First-principles data

(V_N + O) near the interface of polar-oriented GaN with overlying Si₃N₄ (1.4 Å into the GaN from interface 1, the Ga face, (0001), of GaN against Si3N4) was studied in HISS (remark: one site in one model; not checked against measurements), where its binding energy (positive if bound) relative to a free O atom (charge +1 before and after) equals 8.08 eV, its binding energy (positive if bound) relative to a free O atom (Fermi level at the VBM of GaN) equals 6.36 eV and its binding energy (positive if bound) relative to a free O atom (Fermi level at mid-gap of GaN) equals 8.08 eV.
Within r²SCAN, a Si dangling bond (backed by three Si, a centre of the Pb family) with added O near the interface of Si(001)/SiO₂ interface, model 3 (0.9 Å into the Si from interface 1) (remark: one site in one model; the site was built around H, so may be tight; a lower structure may be missing; the passivant also bonds to other atoms; includes a wider rearrangement of the stack; its rebonding leaves an atom further out short of a bond; not checked against measurements) is found to have a binding energy (positive if bound) relative to a free O atom (charge 0 before and after) of 7.70 eV, a binding energy (positive if bound) relative to a free O atom (charge -1 before and after) of 7.37 eV, a binding energy (positive if bound) relative to a free O atom (Fermi level at mid-gap of Si) of 7.70 eV and a binding energy (positive if bound) relative to a free O atom (Fermi level at the CBM of Si) of 7.54 eV.